Simulation summary

[HSE06 hybrid DFT] rutile SnO2 (#136), Mo_Sn, charge +1, spin 1/2, about D2h symmetry, nucleus: Sn with 6 O at 2.06 to 2.11 Å, 3.73 Å from the atom with the most spin, mean of 4 alike (remark: the isotropic part lacks core polarization): isotropic component of the tin-119 hyperfine tensor = -135 MHz, anisotropic part (A∥ − a)/2 of the ¹¹⁹Sn hyperfine interaction = -5.09 MHz